Calculations on quaternary Heusler MnFeCoGa (F-43m, No. 216) with DFT (r2SCAN) yield an ε′(633 nm) of 6.6 and an ε2 at 633 nm of 25.

With DFT (r2SCAN), we obtain for the Y-Ir-Zn compound YIrZn (Cmcm, No. 63) an ε′(633 nm) of -1.0 and an ε2 at 633 nm of 15.

With DFT (r2SCAN), we obtain for the Sc-Zn compound ScZn5 (P6/mmm, No. 191) an ε′(633 nm) of 3.4 and an ε2 at 633 nm of 20.

With DFT (r2SCAN), we obtain for the Au-Ga compound Au2Ga (P21/m, No. 11) an ε′(633 nm) of -10 and an ε2 at 633 nm of 20.

Calculations on Hf2Rh6B (Fm-3m) with DFT (r2SCAN) yield an ε′(633 nm) of 10 and an ε2 at 633 nm of 21.

With DFT (r2SCAN), we obtain for the Pt-Cu compound PtCu5 (C2/m, No. 12) an ε′(633 nm) of -11 and an ε2 at 633 nm of 16.

Calculations on the Ca-Pd-Ag compound CaPd6Ag6 (Immm, No. 71) with DFT (r2SCAN) yield an ε′(633 nm) of -6.1 and an ε2 at 633 nm of 13.

Calculations on manganese gold carbide (Mn2AuC) (R-3m, No. 166) with DFT (r2SCAN) yield an ε′(633 nm) of -4.6 and an ε2 at 633 nm of 21.

With DFT (r2SCAN), we obtain for the Ca-Pd-Ag-Au compound Ca4Pd2AgAu (R-3m, No. 166) an ε′(633 nm) of -12 and an ε2 at 633 nm of 8.9.

With DFT (r2SCAN), we obtain for Y3Zr3IrTe2 (P-62m) an ε′(633 nm) of -0.97 and an ε2 at 633 nm of 14.

With DFT (r2SCAN), we obtain for MnNi2Au (P4/mmm) an ε′(633 nm) of -2.1 and an ε2 at 633 nm of 33.

With DFT (r2SCAN), we obtain for the Sr-Mg-Ag-Zn compound SrMgAg4Zn2 (R-3m, No. 166) an ε′(633 nm) of -15 and an ε2 at 633 nm of 8.1.